Computed values

Within r2SCAN ΔSCF on r2SCAN+rVV10 geometries, an Ir atom (bonded to 5 C, and to O and 3 Ir of the surface) of intact adsorbed (1,3-cyclohexadiene)(methylcyclopentadienyl)iridium on Ir(111), with a quarter layer of O in fcc hollows (2×2) (coverage 0.98 per nm²) (remark: its lab check passed, but had no case like this; partly dissociated, with a bond stretched by over 18%; a bond of the surface opens; less sure for a transition metal in a compound) is found to have an Ir 4f7/2 core-level binding energy relative to EF (calibrated against one experimental peak) of 61.16 eV, a ΔBE(Ir 4f7/2) vs. the substrate peak of 0.35 eV, an Ir 4f7/2 XPS shift due to initial-state effects, measured from the substrate's own peak of -0.22 eV and an Ir 4f7/2 XPS shift due to final-state effects, measured from the substrate's own peak of 0.57 eV.